Computed values

Q: What does LAK on r²SCAN geometries give for the 84 O atoms in amorphous mixed oxide of indium, gallium and zinc in the atomic proportions 1:3:6 (melt-quench model no. 7, without defects) (remark: such values missed their lab check; a learned potential made the glass)?
A: The mean size of the quadrupole coupling C_Q of ¹⁷O (over all) is 3.59 MHz, the mean size of the quadrupole coupling C_Q of ¹⁷O (over the 48 bonded to 3 metals) is 4.49 MHz and the mean size of the quadrupole coupling C_Q of ¹⁷O (over the 35 bonded to 4 metals) is 2.36 MHz.

Q: What does LAK on r²SCAN geometries give for the 90 O atoms in amorphous gallium zinc oxide with an atomic Ga:Zn ratio of 1:1 (melt-quench model no. 4, without defects) (remark: such values missed their lab check; a learned potential made the glass)?
A: The mean size of the quadrupole coupling C_Q of ¹⁷O (over all) is 3.87 MHz, the mean size of the quadrupole coupling C_Q of ¹⁷O (over the 54 bonded to 3 metals) is 4.66 MHz and the mean size of the quadrupole coupling C_Q of ¹⁷O (over the 36 bonded to 4 metals) is 2.69 MHz.

Q: What does r²SCAN with semicore states give for the 96 O atoms in amorphous Ga-Zn oxide (Ga:Zn = 2:1) (defect-free, quenched sample 4) (remark: such values missed their lab check; a learned potential made the glass)?
A: The mean size of the quadrupole coupling C_Q of ¹⁷O (over all) is 4.75 MHz, the mean size of the quadrupole coupling C_Q of ¹⁷O (over the 4 bonded to 2 metals) is 4.87 MHz, the mean size of the quadrupole coupling C_Q of ¹⁷O (over the 80 bonded to 3 metals) is 5.12 MHz and the mean size of the quadrupole coupling C_Q of ¹⁷O (over the 12 bonded to 4 metals) is 2.31 MHz.

Q: What does r²SCAN with semicore states give for the 90 O atoms in amorphous mixed oxide of indium, gallium and zinc in the atomic proportions 5:1:6 (melt-quench model no. 6, without defects) (remark: such values missed their lab check; a learned potential made the glass)?
A: The mean size of the quadrupole coupling C_Q of ¹⁷O (over all) is 2.91 MHz, the mean size of the quadrupole coupling C_Q of ¹⁷O (over the 24 bonded to 3 metals) is 4.06 MHz and the mean size of the quadrupole coupling C_Q of ¹⁷O (over the 65 bonded to 4 metals) is 2.49 MHz.

Task: estimate the LAK on r²SCAN geometries result for the 105 O atoms in amorphous mixed oxide of indium, gallium and zinc in the atomic proportions 10:1:1 (melt-quench model no. 7, without defects) (remark: such values missed their lab check; a learned potential made the glass).
Answer: mean size of the quadrupole coupling C_Q of ¹⁷O (over all) 2.89 MHz, mean size of the quadrupole coupling C_Q of ¹⁷O (over the 42 bonded to 3 metals) 4.00 MHz and mean size of the quadrupole coupling C_Q of ¹⁷O (over the 62 bonded to 4 metals) 2.18 MHz